Computed values

| compound | space group | case | theory | Bader charge of the Na atom (defect charge -2) [e] |
|---|---|---|---|---|
| Al2MgO4 spinel | Fd-3m, no. 227 | Na_Al defect | r2SCAN | 0.84 |